Calculated properties

cubic LaC (#217); DFT-LDA (remark: doubtful: it includes the strain energy of another functional's geometry); E_form: 0.90 eV per atom
rhombohedral Al3InN4 (#160); DFT (PBEsol); V/N: 11.7 A^3/atom
hexagonal Al3CuSc3Si2 (#189); DFT (PBEsol); bulk modulus K: 107 GPa
tetragonal AlAuS2 (#122); N12; V/N: 20.3 A^3/atom
Mg4SeTe3 (I-42m), +1.6% biaxial strain in the (001) plane; r2SCAN meta-GGA; V/N: 32.0 A^3/atom
Ag2Hg4B2Se3S5 (P1); HSE06 hybrid DFT; computed band gap: 1.28 eV
monoclinic VZr5 (#12); r2SCAN meta-GGA; ⟨d⟩ from the V site to its 8 NNs: 2.845 Å
orthorhombic sodium ozonide (#44); r2SCAN meta-GGA; lowest zone-centre optic mode frequency (negative when imaginary): 174.3 cm^-1